Relaxed structures from a DFT study of Al at the coincidence interface of Ir(111) with Al-terminated α-Al2O3(0001)

They can include metastable forms and reference structures, such as a clean host or a free molecule. Learned potentials proposed many of the starting structures, and made any amorphous part.

A slab (Al32Ir71O48), relaxed in r2SCAN with the first 28 atoms held:
151
Lattice="8.1561 4.7089 0 -8.1561 4.7089 0 0 0 33.25" pbc="T T F"
O 1.308 0.859 13.185
O 0.092 3.149 13.185
O 2.684 3.057 13.185
O -2.77 3.213 13.185
O 5.386 3.213 13.185
O -1.394 5.411 13.185
O 6.762 5.411 13.185
O -3.986 5.504 13.185
O 4.17 5.504 13.185
O 1.308 5.567 13.185
O 2.684 7.766 13.185
O 0.092 7.858 13.185
Al -1.357 2.355 13.699
Al -5.435 4.709 13.699
Al 2.721 4.709 13.699
Al -1.357 7.064 13.699
Ir 1.307 0.819 15.738
Ir 2.719 3.075 15.738
Ir -2.771 3.173 15.738
Ir 0.058 3.17 15.738
Ir 5.385 3.173 15.738
Ir -1.359 5.43 15.738
Ir 6.797 5.43 15.738
Ir -4.02 5.525 15.738
Ir 1.307 5.528 15.738
Ir 4.136 5.525 15.738
Ir 2.719 7.784 15.738
Ir 0.058 7.879 15.738
Al 0.002 0 6.497
Al -4.076 2.355 6.497
Al 4.08 2.355 6.497
Al 0.002 4.709 6.497
O 2.613 1.553 6.673
O 0.041 1.671 6.673
O 1.429 3.84 6.673
O -1.465 3.908 6.673
O 6.691 3.908 6.673
O -4.037 4.026 6.673
O 4.119 4.026 6.673
O -2.649 6.194 6.673
O 5.507 6.194 6.673
O 2.613 6.262 6.673
O 0.041 6.38 6.673
O 1.429 8.549 6.673
Al -1.357 2.355 7.566
Al -5.435 4.709 7.566
Al 2.721 4.709 7.566
Al -1.357 7.064 7.566
Al 1.361 2.355 7.829
Al -2.717 4.709 7.829
Al 5.439 4.709 7.829
Al 1.361 7.064 7.829
O -1.354 0.888 8.834
O -2.629 3.085 8.834
O -0.089 3.091 8.834
O -5.432 3.243 8.834
O 2.724 3.243 8.834
O -6.707 5.44 8.834
O -4.167 5.445 8.834
O 1.449 5.44 8.834
O 3.989 5.445 8.834
O -1.354 5.597 8.834
O -2.629 7.794 8.834
O -0.089 7.8 8.834
Al 0.002 0 9.714
Al -4.076 2.355 9.714
Al 4.08 2.355 9.715
Al 0.002 4.709 9.714
Al -1.357 2.355 10.163
Al -5.436 4.709 10.163
Al 2.721 4.709 10.163
Al -1.357 7.064 10.163
O 0.006 1.463 11.034
O 2.811 1.628 11.034
O -4.072 3.817 11.034
O 4.085 3.817 11.034
O -1.267 3.982 11.034
O 1.266 3.974 11.034
O 6.889 3.982 11.034
O 0.007 6.172 11.034
O -2.812 6.329 11.034
O 2.811 6.337 11.034
O 5.344 6.329 11.034
O 1.266 8.683 11.034
Al 1.361 2.355 12.015
Al -2.717 4.709 12.015
Al 5.439 4.709 12.015
Al 1.361 7.064 12.015
Al 0.002 0 12.284
Al -4.076 2.355 12.284
Al 4.08 2.355 12.284
Al 0.002 4.709 12.284
Ir -4.078 2.355 17.949
Ir -1.358 2.353 17.917
Ir -5.437 4.71 17.91
Ir 0.001 4.707 17.949
Ir 2.719 4.712 17.918
Ir -4.079 7.061 17.943
Ir -1.36 7.062 17.917
Ir 1.362 2.352 17.951
Ir -2.714 4.706 17.959
Ir 5.439 4.708 17.957
Ir 1.361 7.064 17.957
Ir -0.003 9.414 17.951
Ir -2.717 1.571 20.132
Ir 0.003 1.57 20.133
Ir -6.794 3.926 20.133
Ir -4.078 3.926 20.133
Ir -1.351 3.92 20.146
Ir 1.362 3.924 20.131
Ir 4.078 3.923 20.133
Ir -5.435 6.278 20.141
Ir -2.719 6.28 20.132
Ir 0.001 6.279 20.132
Ir 2.721 6.285 20.146
Ir -1.363 8.63 20.145
Ir -1.354 0.791 22.376
Ir 1.365 0.788 22.372
Ir -5.435 3.139 22.367
Ir -2.722 3.139 22.375
Ir 0.001 3.14 22.367
Ir 2.721 3.136 22.373
Ir 5.441 3.141 22.367
Ir -4.078 5.496 22.373
Ir -1.359 5.5 22.375
Ir 1.358 5.49 22.376
Ir 4.085 5.489 22.376
Ir 0.009 7.848 22.377
Ir 0.025 0.014 24.584
Ir 1.393 2.338 24.619
Ir 4.051 2.338 24.618
Ir -1.356 2.368 24.565
Ir -5.435 4.744 24.612
Ir -2.738 4.722 24.586
Ir -0.008 4.703 24.568
Ir 2.721 4.684 24.58
Ir 5.449 4.703 24.57
Ir -1.358 7.075 24.565
Ir 1.374 7.058 24.571
Ir 4.07 7.058 24.569
Ir -2.714 1.57 26.75
Ir -0.017 1.578 26.721
Ir -4.073 3.906 26.721
Ir -1.359 3.926 26.748
Ir 1.348 3.937 26.721
Ir 4.095 3.938 26.722
Ir -2.697 6.287 26.721
Ir 2.721 6.276 26.748
Ir -1.354 8.635 26.747
Ir 1.36 8.615 26.721
Ir 0.003 6.281 26.75

A slab (Al32Ir71O48), relaxed in r2SCAN with the first 28 atoms held:
151
Lattice="8.1561 4.7089 0 -8.1561 4.7089 0 0 0 33.25" pbc="T T F"
O 1.308 0.859 13.185
O 0.092 3.149 13.185
O 2.684 3.057 13.185
O -2.77 3.213 13.185
O 5.386 3.213 13.185
O -1.394 5.411 13.185
O 6.762 5.411 13.185
O -3.986 5.504 13.185
O 4.17 5.504 13.185
O 1.308 5.567 13.185
O 2.684 7.766 13.185
O 0.092 7.858 13.185
Al -1.357 2.355 13.699
Al -5.435 4.709 13.699
Al 2.721 4.709 13.699
Al -1.357 7.064 13.699
Ir 1.307 0.819 15.738
Ir 2.719 3.075 15.738
Ir -2.771 3.173 15.738
Ir 0.058 3.17 15.738
Ir 5.385 3.173 15.738
Ir -1.359 5.43 15.738
Ir 6.797 5.43 15.738
Ir -4.02 5.525 15.738
Ir 1.307 5.528 15.738
Ir 4.136 5.525 15.738
Ir 2.719 7.784 15.738
Ir 0.058 7.879 15.738
Al 0.002 0 6.497
Al -4.076 2.355 6.497
Al 4.08 2.355 6.497
Al 0.002 4.709 6.497
O 2.613 1.553 6.672
O 0.041 1.671 6.672
O 1.429 3.84 6.672
O -1.465 3.908 6.672
O 6.691 3.908 6.672
O -4.037 4.026 6.672
O 4.119 4.026 6.672
O -2.649 6.194 6.672
O 5.507 6.194 6.672
O 2.613 6.262 6.672
O 0.041 6.38 6.672
O 1.429 8.549 6.672
Al -1.357 2.355 7.564
Al -5.435 4.709 7.564
Al 2.721 4.709 7.564
Al -1.357 7.064 7.564
Al 1.361 2.355 7.828
Al -2.717 4.709 7.828
Al 5.439 4.709 7.828
Al 1.361 7.064 7.828
O -1.354 0.888 8.833
O -2.629 3.085 8.833
O -0.089 3.091 8.833
O -5.432 3.243 8.833
O 2.724 3.243 8.833
O -6.707 5.439 8.833
O -4.167 5.445 8.833
O 1.449 5.439 8.833
O 3.989 5.445 8.833
O -1.354 5.598 8.833
O -2.629 7.794 8.833
O -0.089 7.8 8.833
Al 0.002 0 9.714
Al -4.076 2.355 9.713
Al 4.08 2.355 9.714
Al 0.002 4.709 9.714
Al -1.357 2.355 10.162
Al -5.436 4.709 10.162
Al 2.721 4.709 10.162
Al -1.357 7.064 10.162
O 0.006 1.463 11.033
O 2.811 1.628 11.033
O -4.072 3.817 11.033
O 4.085 3.817 11.033
O -1.267 3.982 11.033
O 1.266 3.974 11.033
O 6.889 3.982 11.033
O 0.006 6.171 11.033
O -2.812 6.329 11.033
O 2.812 6.337 11.033
O 5.344 6.329 11.033
O 1.266 8.683 11.033
Al 1.361 2.355 12.014
Al -2.717 4.71 12.014
Al 5.44 4.71 12.014
Al 1.361 7.063 12.014
Al 0.002 0.001 12.284
Al -4.076 2.355 12.284
Al 0.002 4.709 12.284
Al -4.076 7.063 12.284
Ir 0.001 0.001 17.94
Ir -4.076 2.355 17.945
Ir -1.358 2.354 17.908
Ir -5.435 4.71 17.908
Ir 0.003 4.71 17.941
Ir 2.719 4.71 17.909
Ir -4.076 7.063 17.941
Ir -1.358 7.064 17.913
Ir 1.361 2.356 17.957
Ir -2.713 4.708 17.969
Ir 5.435 4.708 17.969
Ir 1.361 7.069 17.969
Ir -2.712 1.577 20.134
Ir 0.005 1.574 20.133
Ir 2.72 1.573 20.132
Ir -6.794 3.933 20.137
Ir -4.081 3.928 20.134
Ir -1.35 3.922 20.138
Ir 1.363 3.924 20.131
Ir 4.074 3.923 20.139
Ir -2.719 6.285 20.134
Ir 0.001 6.276 20.134
Ir 2.725 6.276 20.135
Ir -1.349 8.636 20.134
Ir -1.337 0.799 22.376
Ir 1.364 0.807 22.384
Ir -5.435 3.139 22.371
Ir -2.717 3.148 22.371
Ir 0.022 3.134 22.384
Ir 2.706 3.132 22.385
Ir 5.444 3.147 22.37
Ir -4.091 5.508 22.376
Ir -1.359 5.496 22.371
Ir 1.364 5.476 22.376
Ir 4.088 5.498 22.371
Ir 0.008 7.848 22.371
Ir 0.037 0.051 24.564
Ir -4.073 2.359 24.567
Ir -1.299 2.363 24.56
Ir 4.028 2.362 24.563
Ir -2.72 4.718 24.568
Ir 0.032 4.661 24.565
Ir 2.699 4.664 24.559
Ir 5.45 4.718 24.569
Ir -5.463 4.762 24.561
Ir -1.354 7.068 24.561
Ir 1.365 7.06 24.568
Ir -2.712 1.575 26.723
Ir 0.051 1.602 26.664
Ir 2.68 1.6 26.664
Ir -6.792 3.946 26.707
Ir -4.072 3.93 26.723
Ir -1.34 3.919 26.707
Ir 1.366 3.878 26.665
Ir 4.07 3.921 26.709
Ir 6.803 3.928 26.722
Ir -2.714 6.285 26.723
Ir 0.006 6.284 26.723
Ir 2.725 6.281 26.724

A slab (Al33Ir71O48), relaxed in r2SCAN with the first 28 atoms held:
152
Lattice="8.1561 4.7089 0 -8.1561 4.7089 0 0 0 33.25" pbc="T T F"
O 1.308 0.858 13.185
O 0.092 3.149 13.185
O 2.684 3.057 13.185
O -2.77 3.213 13.185
O 5.386 3.213 13.185
O -1.394 5.411 13.185
O 6.762 5.411 13.185
O -3.986 5.504 13.185
O 4.17 5.504 13.185
O 1.308 5.567 13.185
O 2.684 7.766 13.185
O 0.092 7.858 13.185
Al -1.357 2.355 13.699
Al -5.436 4.709 13.699
Al 2.721 4.709 13.699
Al -1.357 7.064 13.699
Ir 1.307 0.819 15.738
Ir 2.719 3.075 15.738
Ir -2.771 3.173 15.738
Ir 0.058 3.17 15.738
Ir 5.385 3.173 15.738
Ir -1.359 5.43 15.738
Ir 6.797 5.43 15.738
Ir -4.02 5.525 15.738
Ir 1.307 5.528 15.738
Ir 4.136 5.525 15.738
Ir 2.719 7.784 15.738
Ir 0.058 7.879 15.738
Al 0.002 0 6.497
Al -4.076 2.355 6.497
Al 4.08 2.355 6.497
Al 0.002 4.709 6.497
O 2.613 1.553 6.673
O 0.041 1.671 6.673
O 1.429 3.84 6.673
O -1.465 3.908 6.673
O 6.691 3.908 6.673
O -4.037 4.026 6.673
O 4.12 4.026 6.673
O -2.649 6.194 6.673
O 5.508 6.194 6.673
O 2.613 6.262 6.673
O 0.041 6.38 6.673
O 1.429 8.549 6.673
Al -1.357 2.355 7.565
Al -5.435 4.709 7.565
Al 2.721 4.709 7.565
Al -1.357 7.064 7.565
Al 1.361 2.355 7.829
Al -2.717 4.709 7.829
Al 5.439 4.709 7.829
Al 1.361 7.064 7.829
O -1.354 0.888 8.834
O -2.629 3.085 8.834
O -0.089 3.091 8.834
O -5.432 3.243 8.834
O 2.724 3.243 8.834
O -6.707 5.439 8.834
O -4.167 5.445 8.834
O 1.449 5.44 8.834
O 3.989 5.445 8.834
O -1.354 5.597 8.834
O -2.629 7.794 8.834
O -0.089 7.8 8.834
Al 0.002 0 9.714
Al -4.076 2.355 9.714
Al 4.08 2.355 9.714
Al 0.002 4.709 9.714
Al -1.357 2.355 10.163
Al -5.435 4.709 10.163
Al 2.721 4.709 10.163
Al -1.357 7.064 10.163
O 0.007 1.463 11.034
O 2.811 1.628 11.034
O -4.072 3.817 11.034
O 4.085 3.817 11.034
O -1.267 3.982 11.034
O 1.266 3.974 11.034
O 6.889 3.982 11.034
O 0.007 6.171 11.034
O -2.812 6.329 11.034
O 2.812 6.337 11.034
O 5.344 6.329 11.034
O 1.266 8.683 11.034
Al 1.361 2.355 12.015
Al -2.717 4.71 12.015
Al 5.439 4.709 12.015
Al 1.361 7.064 12.015
Al 0.002 0 12.284
Al -4.076 2.355 12.284
Al 4.08 2.355 12.284
Al 0.002 4.709 12.284
Ir -4.078 2.354 17.946
Ir -1.358 2.355 17.914
Ir -5.437 4.712 17.914
Ir 0 4.707 17.946
Ir 2.72 4.712 17.918
Ir -4.079 7.061 17.947
Ir -1.359 7.064 17.914
Ir 1.363 2.353 17.955
Ir -2.714 4.707 17.959
Ir 5.44 4.709 17.954
Ir 1.362 7.064 17.954
Ir -0.002 9.416 17.951
Ir -2.717 1.571 20.131
Ir 0.001 1.57 20.135
Ir -6.795 3.926 20.134
Ir -4.077 3.926 20.134
Ir -1.353 3.922 20.143
Ir 1.363 3.925 20.133
Ir 4.078 3.925 20.134
Ir -5.435 6.279 20.143
Ir -2.717 6.279 20.134
Ir 0.001 6.279 20.131
Ir 2.721 6.283 20.144
Ir -1.361 8.631 20.143
Ir -1.353 0.793 22.375
Ir 1.361 0.786 22.377
Ir -2.724 3.139 22.375
Ir -0.005 3.145 22.358
Ir 2.722 3.14 22.377
Ir 5.447 3.145 22.357
Ir -4.074 5.495 22.377
Ir -1.359 5.502 22.375
Ir 1.357 5.489 22.375
Ir 4.086 5.489 22.375
Ir 0.011 7.848 22.376
Ir 2.722 7.84 22.358
Ir 1.375 2.347 24.591
Ir 4.069 2.348 24.588
Ir -1.354 2.363 24.572
Ir -8.148 4.713 24.593
Ir -5.435 4.724 24.584
Ir -2.721 4.712 24.594
Ir -0.003 4.704 24.576
Ir 2.721 4.703 24.589
Ir 5.445 4.704 24.577
Ir -1.36 7.071 24.572
Ir 1.37 7.062 24.578
Ir 4.073 7.062 24.576
Ir -2.714 1.571 26.756
Ir -0.005 1.561 26.751
Ir -4.064 3.924 26.751
Ir -1.349 3.919 26.753
Ir 1.368 3.936 26.751
Ir 4.075 3.935 26.751
Ir -2.709 6.27 26.75
Ir 0.003 6.281 26.757
Ir 2.721 6.288 26.753
Ir -1.365 8.628 26.753
Ir 1.352 8.634 26.75
Al 2.723 1.572 26.856

A slab (Al33Ir71O48), relaxed in r2SCAN with the first 28 atoms held:
152
Lattice="8.1561 4.7089 0 -8.1561 4.7089 0 0 0 33.25" pbc="T T F"
O 1.308 0.858 13.185
O 0.092 3.149 13.185
O 2.684 3.057 13.185
O -2.77 3.213 13.185
O 5.386 3.213 13.185
O -1.394 5.411 13.185
O 6.762 5.411 13.185
O -3.986 5.504 13.185
O 4.17 5.504 13.185
O 1.308 5.567 13.185
O 2.684 7.766 13.185
O 0.092 7.858 13.185
Al -1.357 2.355 13.699
Al -5.436 4.709 13.699
Al 2.721 4.709 13.699
Al -1.357 7.064 13.699
Ir 1.307 0.819 15.738
Ir 2.719 3.075 15.738
Ir -2.771 3.173 15.738
Ir 0.058 3.17 15.738
Ir 5.385 3.173 15.738
Ir -1.359 5.43 15.738
Ir 6.797 5.43 15.738
Ir -4.02 5.525 15.738
Ir 1.307 5.528 15.738
Ir 4.136 5.525 15.738
Ir 2.719 7.784 15.738
Ir 0.058 7.879 15.738
Al 0.002 0 6.497
Al -4.076 2.355 6.497
Al 4.08 2.355 6.497
Al 0.002 4.709 6.497
O 2.613 1.553 6.673
O 0.042 1.671 6.673
O 1.43 3.84 6.673
O -1.465 3.908 6.673
O 6.691 3.908 6.673
O -4.037 4.026 6.673
O 4.12 4.026 6.673
O -2.649 6.194 6.673
O 5.508 6.194 6.673
O 2.613 6.262 6.673
O 0.041 6.38 6.673
O 1.429 8.549 6.673
Al -1.357 2.355 7.565
Al -5.435 4.709 7.565
Al 2.721 4.709 7.565
Al -1.357 7.064 7.565
Al 1.361 2.355 7.829
Al -2.717 4.709 7.829
Al 5.439 4.709 7.829
Al 1.361 7.064 7.829
O -1.354 0.888 8.834
O -2.629 3.085 8.834
O -0.089 3.091 8.834
O -5.432 3.243 8.834
O 2.724 3.243 8.834
O -6.707 5.439 8.834
O -4.167 5.445 8.834
O 1.449 5.44 8.834
O 3.989 5.445 8.834
O -1.354 5.597 8.834
O -2.629 7.794 8.834
O -0.089 7.8 8.834
Al 0.002 0 9.714
Al -4.076 2.355 9.714
Al 4.08 2.355 9.714
Al 0.002 4.709 9.714
Al -1.357 2.355 10.163
Al -5.435 4.709 10.163
Al 2.721 4.709 10.163
Al -1.357 7.064 10.163
O 0.007 1.462 11.034
O 2.811 1.628 11.034
O -4.072 3.817 11.034
O 4.085 3.817 11.034
O -1.267 3.982 11.034
O 1.266 3.974 11.033
O 6.89 3.982 11.034
O 0.007 6.171 11.034
O -2.812 6.329 11.034
O 2.812 6.337 11.034
O 5.344 6.329 11.034
O 1.266 8.683 11.034
Al 1.361 2.355 12.015
Al -2.717 4.71 12.015
Al 5.44 4.71 12.015
Al 1.361 7.063 12.015
Al 0.002 0 12.284
Al -4.076 2.355 12.284
Al 0.002 4.709 12.284
Al -4.076 7.064 12.284
Ir 0 0.002 17.942
Ir -4.077 2.354 17.947
Ir -1.358 2.353 17.91
Ir -5.436 4.71 17.91
Ir 0.003 4.708 17.942
Ir 2.718 4.709 17.91
Ir -4.078 7.062 17.942
Ir -1.359 7.064 17.914
Ir 1.36 2.355 17.961
Ir -2.718 4.709 17.964
Ir 5.438 4.71 17.964
Ir 1.36 7.064 17.964
Ir -2.715 1.574 20.136
Ir 0.003 1.572 20.138
Ir 2.719 1.57 20.137
Ir -6.795 3.923 20.128
Ir -4.081 3.926 20.137
Ir -1.359 3.925 20.128
Ir 1.362 3.923 20.137
Ir 4.081 3.926 20.129
Ir -2.719 6.283 20.136
Ir 0 6.275 20.137
Ir 2.723 6.275 20.137
Ir -1.352 8.634 20.137
Ir -1.347 0.791 22.375
Ir 1.362 0.789 22.374
Ir -5.434 3.139 22.376
Ir -2.719 3.141 22.376
Ir 0.006 3.14 22.374
Ir 2.719 3.139 22.373
Ir 5.441 3.142 22.376
Ir -4.084 5.5 22.374
Ir -1.357 5.495 22.376
Ir 1.362 5.484 22.374
Ir 4.083 5.496 22.376
Ir 0.002 7.848 22.376
Ir 0.015 0.02 24.581
Ir -4.077 2.356 24.576
Ir -1.334 2.357 24.577
Al 1.361 2.355 24.608
Ir 4.058 2.355 24.581
Ir -5.446 4.728 24.578
Ir -2.719 4.712 24.576
Ir 0.013 4.691 24.582
Ir 2.71 4.691 24.577
Ir 5.442 4.711 24.578
Ir -1.357 7.064 24.57
Ir 1.363 7.061 24.576
Ir -2.719 1.574 26.736
Ir 0.022 1.582 26.741
Ir 2.701 1.583 26.739
Ir -6.795 3.936 26.739
Ir -4.075 3.921 26.737
Ir -1.348 3.919 26.739
Ir 1.363 3.902 26.739
Ir 4.072 3.921 26.741
Ir -2.712 6.284 26.737
Ir -0.002 6.283 26.736
Ir 2.727 6.28 26.738
Ir -1.356 8.629 26.736

A slab (Al33Ir72O48), relaxed in r2SCAN with the first 28 atoms held:
153
Lattice="8.1561 4.7089 0 -8.1561 4.7089 0 0 0 33.25" pbc="T T F"
O 1.308 0.858 13.185
O 0.092 3.149 13.185
O 2.684 3.057 13.185
O -2.77 3.213 13.185
O 5.386 3.213 13.185
O -1.394 5.411 13.185
O 6.762 5.411 13.185
O -3.986 5.504 13.185
O 4.17 5.504 13.185
O 1.308 5.567 13.185
O 2.684 7.766 13.185
O 0.092 7.858 13.185
Al -1.357 2.355 13.699
Al -5.436 4.709 13.699
Al 2.721 4.709 13.699
Al -1.357 7.064 13.699
Ir 1.307 0.819 15.738
Ir 2.719 3.075 15.738
Ir -2.771 3.173 15.738
Ir 0.058 3.17 15.738
Ir 5.385 3.173 15.738
Ir -1.359 5.43 15.738
Ir 6.797 5.43 15.738
Ir -4.02 5.525 15.738
Ir 1.307 5.528 15.738
Ir 4.136 5.525 15.738
Ir 2.719 7.784 15.738
Ir 0.058 7.879 15.738
Al 0.002 0 6.498
Al -4.076 2.355 6.497
Al 4.08 2.355 6.498
Al 0.002 4.709 6.498
O 2.613 1.553 6.674
O 0.041 1.671 6.674
O 1.429 3.84 6.674
O -1.465 3.908 6.674
O 6.691 3.908 6.674
O -4.037 4.026 6.674
O 4.12 4.026 6.674
O -2.649 6.194 6.674
O 5.508 6.194 6.674
O 2.613 6.262 6.674
O 0.041 6.38 6.674
O 1.43 8.549 6.674
Al -1.357 2.355 7.566
Al -5.435 4.709 7.566
Al 2.721 4.709 7.566
Al -1.357 7.064 7.566
Al 1.361 2.355 7.83
Al -2.717 4.709 7.83
Al 5.439 4.709 7.83
Al 1.361 7.064 7.829
O -1.354 0.888 8.834
O -2.629 3.085 8.834
O -0.089 3.091 8.834
O -5.432 3.243 8.834
O 2.724 3.243 8.834
O -6.707 5.439 8.834
O -4.167 5.445 8.834
O 1.449 5.44 8.834
O 3.989 5.445 8.834
O -1.354 5.597 8.834
O -2.629 7.794 8.834
O -0.089 7.8 8.834
Al 0.002 0 9.715
Al -4.076 2.355 9.715
Al 4.08 2.355 9.715
Al 0.002 4.709 9.715
Al -1.357 2.355 10.164
Al -5.436 4.709 10.164
Al 2.721 4.709 10.164
Al -1.357 7.064 10.164
O 0.007 1.462 11.034
O 2.811 1.628 11.034
O -4.072 3.817 11.034
O 4.085 3.817 11.034
O -1.267 3.982 11.034
O 1.266 3.974 11.034
O 6.889 3.982 11.034
O 0.007 6.171 11.034
O -2.812 6.329 11.034
O 2.812 6.337 11.034
O 5.344 6.329 11.034
O 1.266 8.683 11.034
Al 1.361 2.355 12.015
Al -2.717 4.71 12.015
Al 5.439 4.709 12.015
Al 1.361 7.063 12.015
Al 0.002 0 12.285
Al -4.076 2.355 12.285
Al 4.08 2.355 12.285
Al 0.002 4.709 12.285
Ir -4.077 2.354 17.948
Ir -1.36 2.353 17.916
Ir 1.36 2.355 17.95
Ir -5.434 4.708 17.916
Ir 0.002 4.711 17.948
Ir 2.719 4.711 17.916
Ir 8.155 4.708 17.948
Ir -4.074 7.062 17.948
Ir -1.358 7.063 17.916
Ir -2.717 4.709 17.957
Ir 5.438 4.709 17.957
Ir 1.36 7.065 17.957
Ir -2.717 1.571 20.137
Ir 0.004 1.572 20.135
Ir 2.719 1.571 20.135
Ir -6.794 3.931 20.134
Ir -4.077 3.925 20.138
Ir -1.352 3.921 20.134
Ir 1.361 3.922 20.134
Ir 4.075 3.922 20.134
Ir -2.717 6.279 20.137
Ir 0.001 6.279 20.138
Ir 2.722 6.279 20.138
Ir -1.356 8.633 20.137
Ir -1.357 0.785 22.377
Ir -2.721 3.142 22.367
Ir 0 3.141 22.374
Ir 2.724 3.141 22.374
Ir 5.445 3.143 22.367
Ir -6.795 5.492 22.374
Ir -4.074 5.494 22.377
Ir -1.36 5.497 22.368
Ir 1.362 5.496 22.377
Ir 4.085 5.498 22.367
Ir 0.002 7.844 22.367
Ir 2.723 7.844 22.368
Ir -4.075 2.356 24.582
Ir -1.345 2.363 24.576
Ir 1.363 2.356 24.604
Ir 4.07 2.363 24.579
Ir -8.141 4.716 24.58
Ir -5.445 4.716 24.577
Ir -2.715 4.709 24.581
Ir 0.003 4.698 24.581
Ir 2.723 4.697 24.575
Ir 5.439 4.709 24.58
Ir -1.356 7.064 24.578
Ir 1.362 7.066 24.581
Ir -1.369 3.932 26.748
Ir 4.092 3.932 26.747
Ir 1.363 8.62 26.748
Ir -0.085 1.52 26.798
Ir -2.731 1.577 26.751
Ir -4.076 3.908 26.752
Ir 1.364 4.024 26.799
Ir -5.348 6.231 26.799
Ir -2.7 6.287 26.751
Ir -0.012 6.288 26.751
Ir 2.736 6.289 26.751
Ir -1.359 8.617 26.751
Al 1.359 2.354 28.566
